Within r2SCAN+rVV10, a surface O atom (bonded to Si, and to Si of the adsorbate; 0.4 Å below the adsorbate-free surface's top heavy atom) beside the adsorbed product of the step O-Si(nPr)Cl2* + H2O → O-Si(nPr)Cl(OH)* + HCl (earlier: Si(nPr)Cl3 binds at O-H and loses Cl as HCl) on amorphous SiO$_2$ surface with OH at an areal density of 4.1 nm⁻² (coverage 0.69 per nm²) (remark: one small patch, and a learned potential made the glass; the surface is metastable, as it has a lower form; the product may have lower forms) is found to have a r(O-Si) of 1.61 Å and an O–Si bond length to the adsorbate of 1.62 Å.